Calculated properties

* ZrAg on AlN(10-10): DFT (r2SCAN) interface energy 1.80 J/m²
* V3Si deposited on ZnS (001): DFT (r2SCAN) interface energy 0.98 J/m²
* V3Si on Si(111), with segregated Cl: DFT (r2SCAN) interface energy 0.43 J/m²
* CaGe2 deposited on ZnO (000-1): DFT (r2SCAN) interface energy -3.03 J/m²
* C49-TiSi2 deposited on Si (111), with interfacial Se: DFT (r2SCAN) interface energy 1.16 J/m²
* Nb deposited on SiGe (100): DFT (r2SCAN) interface energy -0.06 J/m²
* Ni3Sn4 on c-BN(001): DFT (r2SCAN) interface energy 4.67 J/m²
* Li on InAlAs2(110): DFT (r2SCAN) interface energy -3.33 J/m²